Simulation summary

Nb6PtPd in P4/mmm, -0.5% biaxial strain in the (110) plane; PET-OMAD-S (machine-learned potential); E_strained − E_unstrained: 0.635 meV per atom; average in-plane stress (tensile positive): -1.183 GPa
InN4Y3 in R-3m, no. 166, uniaxial [0001] strain of -1.6%; GGA-PBEsol; E_strained − E_unstrained: 3.215 meV per atom; tension-positive uniaxial stress: -4.447 GPa
AlGaInN3 in P3m1, no. 156, (0001) in-plane biaxial strain of -1.5%; GGA-PBE; E_strained − E_unstrained: 6.692 meV per atom; average in-plane stress (tensile positive): -5.273 GPa
S2Zr, 2D sheet, isotropic in-plane strain of -2%; GGA-PBE; E_strained − E_unstrained: 10.13 meV per atom; mean in-plane stress (σxx + σyy)/2 (negative in compression): -1.967 N/m
ordered Ga1.5Al0.5O3 in Cm, no. 8, uniaxial [001] strain of -1.5%; GFN1-xTB (tight binding); E_strained − E_unstrained: 1.136 meV per atom; tension-positive uniaxial stress: -2.200 GPa
Sb2O3 in Fd-3m, +1% biaxial strain in the (001) plane; rev-vdW-DF2; E_strained − E_unstrained: 0.317 meV per atom; average in-plane stress (tensile positive): 0.477 GPa
Ruddlesden-Popper O4Sr2Ti in I4/mmm, no. 139, +2% biaxial strain in (110), no Poisson relaxation; LAK; E_strained − E_unstrained: 9.997 meV per atom; average in-plane stress (tensile positive): 6.022 GPa
LuO3Y in P3m1, no. 156, +3% biaxial strain in (0001), no Poisson relaxation; CHGNet 0.3.0 (machine-learned potential); E_strained − E_unstrained: 26.01 meV per atom; average in-plane stress (tensile positive): 9.819 GPa
CSi4 in Cm, no. 8, (0001) in-plane biaxial strain of +0.5%; PET-OMAD-S (machine-learned potential); E_strained − E_unstrained: 0.491 meV per atom; average in-plane stress (tensile positive): 0.970 GPa
AlAs6Ga5 in Cm, no. 8, (001) in-plane biaxial strain of +1%; GGA-PBE; E_strained − E_unstrained: 1.763 meV per atom; average in-plane stress (tensile positive): 1.188 GPa
ordered Hf0.5Zr0.5N in P4/mmm, no. 123, (001) in-plane biaxial strain of -2%; PET-MAD-S 1.6 (machine-learned potential); E_strained − E_unstrained: 17.81 meV per atom; average in-plane stress (tensile positive): -12.65 GPa
ferroelectric LiO3Ta in R3c, no. 161, (0001) in-plane biaxial strain of +0.5%; PET-MAD-S 1.6 (machine-learned potential); E_strained − E_unstrained: 0.372 meV per atom; average in-plane stress (tensile positive): 1.141 GPa
O3-CoLiO2, uniaxial [0001] strain of +3%; GGA-PBEsol; E_strained − E_unstrained: 3.989 meV per atom; tension-positive uniaxial stress: 5.868 GPa
LuO6ScY2 in P3m1, no. 156, (0001) in-plane biaxial strain of -0.75%; SevenNet-0 (machine-learned potential); E_strained − E_unstrained: 1.230 meV per atom; average in-plane stress (tensile positive): -2.064 GPa
CdO3Zn2 in P6_3mc, no. 186, uniaxial [0001] strain of +2.4%; GGA-PBEsol; E_strained − E_unstrained: 3.213 meV per atom; tension-positive uniaxial stress: 3.435 GPa
Cl6KNb in F-43m, no. 216, +2.4% biaxial strain in (001), no Poisson relaxation; LDA; E_strained − E_unstrained: 3.524 meV per atom; average in-plane stress (tensile positive): 0.789 GPa
Ni3Cu3Sn2 in Pmm2, -1% biaxial strain in the (001) plane; MACE-MPA-0 (machine-learned potential); E_strained − E_unstrained: 1.650 meV per atom; average in-plane stress (tensile positive): -1.962 GPa
cubic GeSe, (001) in-plane biaxial strain of +1.5%; AM05; E_strained − E_unstrained: 5.286 meV per atom; average in-plane stress (tensile positive): 2.568 GPa
ordered Sn0.125Si0.375Ge0.5 in Amm2, no. 38, (001) in-plane biaxial strain of -1%; GGA-PBE; E_strained − E_unstrained: 1.936 meV per atom; average in-plane stress (tensile positive): -1.227 GPa
ordered K0.5Li0.5BiO3 in R32, no. 155, uniaxial [1-100] strain of -3%; GGA-PBEsol; E_strained − E_unstrained: 5.556 meV per atom; tension-positive uniaxial stress: -4.214 GPa
Ir7Ni in C2/m, no. 12, (100) in-plane biaxial strain of -1.2%; PET-OMat-S (machine-learned potential); E_strained − E_unstrained: 9.002 meV per atom; average in-plane stress (tensile positive): -8.755 GPa
GeN2OSi in P2_1, no. 4, (100) in-plane biaxial strain of +2%; GGA-PBE; E_strained − E_unstrained: 7.230 meV per atom; average in-plane stress (tensile positive): 4.519 GPa
Ga5InN6 in Cm, no. 8, (001) in-plane biaxial strain of -1.5%; GGA-PBEsol; E_strained − E_unstrained: 6.181 meV per atom; average in-plane stress (tensile positive): -5.131 GPa
AgCu5Sn2 in Pmm2, no. 25, (001) in-plane biaxial strain of +1.6%; r²SCAN (remark: doubtful: the k-mesh, or the interpolation on it, may be too coarse); E_strained − E_unstrained: 3.768 meV per atom